DFT results

Within PBEsol, ordered CuIn0.5Al0.5Te2 (I-42m) is found to have a lowest optical phonon at the zone centre (negative if imaginary) of 48.38 cm⁻¹.
Within SCAN+rVV10, a Te_Al center in Al2MgO4 (Cmcm) (1 of 12 replaced) is found to have a net spin moment of the cell of 0.999 μB and a largest spin moment on one atom of 0.347 μB.
The (1 1 0) surface plane of Cr2FeSe4 (C2/m) (10.2-Å-thick slab) was studied in LDA, where its net moment equals 1.0 μB/atom.
A Sn_Ag center (site 1 of 2) in Ag3PSe4 (Pmn21) (1 of 12 replaced) was studied in PBEsol, where its substitution energy equals 0.0 eV.
ordered Ga0.75Al0.25BN2 (Pm) was studied in PBEsol+D3(BJ) (remark: doubtful: it includes the strain energy of another functional's geometry), where its energy of formation equals -0.7 eV/atom.
Within HSE06, a neutral Cu vacancy (site 4 of 5) in SrMgCu10 (Pmmm) (24-atom cell) is found to have a density of states within about 0.4 eV of the Fermi level of 0.272 states/eV per atom.
A neutral Zn-on-Hf antisite (next to 8 Zn) in Hf4IrZn3 (Pmmm) (32-atom cell) was studied in HSE06, where its density of states within about 0.4 eV of the Fermi level equals 0.368 states/eV per atom.
Within LDA, a v_P (q = 0) center (next to 2 Al and 2 Ga) in Al4Ga3P7 (R3) (relative to the pure elements, supercell of 28 atoms) (remark: doubtful: it includes the strain energy of another functional's geometry) is found to have a defect formation energy of 4.2 eV.
A Zn_In center (next to 12 Cu, 3 Hf and 1 In) in In3Cu8Hf (Cm) (1 of 9 replaced) was studied in r2SCAN, where its density of states within about 0.4 eV of the Fermi level equals 0.231 states/eV per atom.
Within HSE06, the (0001) surface plane of IrSr6Ba8 (R-3) (14.1-Å-thick slab) (remark: doubtful: it includes the strain energy of another functional's geometry) is found to have a surface energy of 0.3 J/m2.
Within r2SCAN, Mg substituting for Cu in Ag2CuSbTe4 (I-42m) (1 in 5) is found to have a lattice constant a of 6.288 Å, a lattice constant c of 12.91 Å, a mean distance from the doped site to its 4 nearest neighbours of 2.818 Å and a change in volume per atom of 1.848 %.
Within PBEsol, a S_I center in SrHOI (P63mc) (1 of 8 replaced) is found to have a substitution energy of 2.3 eV.
The (1 0 0) surface plane of ordered Ga0.2Al0.8P0.2As0.8 (Imm2) (4.0-Å-thick slab) was studied in HSE06, where its mean distance to the nearest neighbour equals 2.355 Å, its distance between the film's outermost nuclei equals 2.577 Å and its shortest distance between two atoms equals 2.286 Å.
Within r2SCAN, the (1 1 0) surface plane of Hf2C (Fd-3m) (8.1-Å-thick slab) is found to have a work function of 3.4 eV.
Within r2SCAN, ordered Ba0.5Sr0.5PdZn (P-3m1) is found to have a density of states within about 0.4 eV of the Fermi level of 0.403 states/eV per atom.
Within MACE-MPA-0 (machine-learned potential), Al8Cu2Ni2PtCo3 (I4mm) is found to have an energy of formation of -0.6 eV/atom.
The (1 1 0) surface plane of Zn2PdTa (P4/mmm) (10.1-Å-thick slab) was studied in PBEsol, where its work function equals 4.6 eV.
The (0 0 1) surface plane of PdLaGe2 (Cmcm) (6.6-Å-thick slab) was studied in HSE06 (remark: doubtful: it includes the strain energy of another functional's geometry), where its surface energy equals 1.1 J/m2.
Within PET-MAD-S 1.6 (machine-learned potential), ZnRu3Si2 (P4/mmm) is found to have an energy of formation of -0.5 eV/atom.
Within r2SCAN, In3PdRu2Sc3 (P-62m) is found to have a density of states within about 0.2 eV of the Fermi level of 0.757 states/eV per atom.
Within r2SCAN+rVV10, Fe3As (Pm-3m) is found to have a net moment of 2.1 μB/atom.
Within CAM-B3LYP, a neutral Se vacancy (site 4 of 4) in TlCr5Se8 (C2/m) (28-atom cell) is found to have a computed widest gap near the Fermi level of 2.783 eV, a computed gap between filled and empty levels of 2.783 eV, a net spin moment of the cell of 32 μB and a largest spin moment on one atom of 3.623 μB.
A neutral Cd-on-Pb antisite in PbCdSnS3 (P3m1) (24-atom cell, from the pure elements) was studied in HSE06, where its defect formation energy equals 0.0 eV.
Sb substituting for Mo in MoAl5 (C2/c) (1 in 6) was studied in r2SCAN+SOC, where its density of states within about 0.4 eV of the Fermi level equals 0.350 states/eV per atom.
The (1 0 0) surface plane of PdSr2 (I4/mcm) (3.7-Å-thick slab) was studied in HSE06 (remark: doubtful: it includes the strain energy of another functional's geometry), where its surface energy equals 0.5 J/m2.
A H_i (q = 0) center in NiLaO6At (P312) (supercell of 27 atoms) was studied in HSE06 (remark: doubtful: differences from other cells or methods may come from unequal k-meshes, smearings or other settings), where its largest spin moment on one atom equals 0.322 μB.
A Mg_V center in L12 Ir3V (12.5% Mg doping) was studied in r2SCAN-L, where its density of states within about 0.4 eV of the Fermi level equals 0.651 states/eV per atom.
Within HSE12, the (0 1 0) surface plane of Zn6Cu2Mn (C2/m) (7.6-Å-thick slab) (remark: not the ground state; doubtful) is found to have a density of states within about 0.2 eV of the Fermi level of 0.292 states/eV per atom and a spin polarisation near the Fermi level of -21.08 %.
Within HISS, the (1 1 0) surface plane of GaNiSc2 (P4/mmm) (9.1-Å-thick slab) (remark: doubtful: it includes the strain energy of another functional's geometry) is found to have a surface energy of 1.4 J/m2.
The (0 1 0) surface plane of Sc7Ge2Te2 (Imm2) (6.9-Å-thick slab) was studied in r2SCAN+rVV10, where its density of states within about 0.2 eV of the Fermi level equals 1.110 states/eV per atom.
ZrYBa2O6 (C2/m) was studied in HSE06, where its density of states within about 0.4 eV of the Fermi level equals 0.705 states/eV per atom.
Within PET-OMat-S (machine-learned potential), CuNiCo5 (R3m) (remark: without LO-TO splitting) is found to have a top optical phonon of 275 cm-1.